formula & space group & theory & result \\
\hline
BaSnSi3O9 & P-6c2 & r²SCAN & electric field gradient Vzz at Si 2.74 ×10²¹ V/m²; (Vxx − Vyy)/Vzz at the Si site 0.51 \\
La2(SeO4)3 & C2/c & r²SCAN & electric field gradient Vzz at La -5.69 ×10²¹ V/m²; (Vxx − Vyy)/Vzz at the La site 0.22; absolute value of the nuclear quadrupole coupling constant of lanthanum 28.3 MHz; position of the highest-frequency peak in the lanthanum NQR spectrum 6.04 MHz \\
Na2RhO3 & C2/m & r²SCAN & electric field gradient Vzz at Rh -6.96 ×10²¹ V/m²; (Vxx − Vyy)/Vzz at the Rh site 0.04 \\
BaMg2Ga2N4 & Cm & r²SCAN & electric field gradient Vzz at Ba 4.74 ×10²¹ V/m²; (Vxx − Vyy)/Vzz at the Ba site 0.13; absolute value of the nuclear quadrupole coupling constant of barium 27.0 MHz; position of the highest-frequency peak in the barium NQR spectrum 13.6 MHz \\